- m-HfO2, indium-on-hafnium substitution neighboring a sulfur-on-oxygen substitution, charge -1, on the O site with 3 Hf at 2.04 to 2.14 Å, atom: S with 1 In at 2.32 Å, 4 Hf at 2.41 to 3.10 Å and 6 O at 2.71 to 2.93 Å, part of the defect: r²SCAN ΔSCF (remark: such values missed their lab check, which had only other elements) S 2p core-level binding energy shift relative to substitutional S on the O site in charge state 0 -0.03 eV, initial-state S 2p binding-energy shift with respect to the S_O defect with charge 0 0.05 eV, core-hole screening contribution to the S 2p binding-energy shift with respect to substitutional S_O with charge 0 -0.08 eV
- molybdenite (MoS2) (P63/mmc), vacant molybdenum site neighboring an interstitial hydrogen atom, 2H polytype, at the measured lattice, charge -3, atom: S with 1 H at 1.36 Å and 2 Mo at 2.43 Å, 1.4 Å from the defect: r²SCAN ΔSCF (remark: such values missed their lab check, which had only other elements; an unsure alignment) ΔEB(S 2p) relative to the perfect crystal -0.47 eV, initial-state contribution to the S 2p core-level shift relative to the perfect crystal -0.78 eV
- zinc-blende ZnS (F-43m), S on Zn's site, charge +2, atom: S with 2 S at 1.99 to 2.13 Å, part of the defect: r²SCAN ΔSCF (remark: such values missed their lab check, which had only other elements) ΔEB(S 2p) relative to the perfect crystal 2.50 eV, initial-state contribution to the S 2p core-level shift relative to the perfect crystal 2.52 eV, final-state contribution to the S 2p core-level shift relative to the perfect crystal -0.02 eV
- amorphous Al2O3/monolayer MoS2 stack, S atom (bonded to 3 Mo at 2.36 to 2.37 Å; 3.2 Å from the defect's centre; 1.4 Å into the monolayer MoS2 from the other interface) at an S vacancy (charge -2; spin moment 2 μB; 1.6 Å into the monolayer MoS2 from the interface) in a stack: PBEsol ΔSCF on HSE06+D3(BJ) geometries (remark: atoms' shifts narrowly missed their lab check; one small model of the interface; the mean of any spin-split line) S 2p core-level binding-energy shift relative to the mean line inside the defect-free monolayer MoS2 -0.94 eV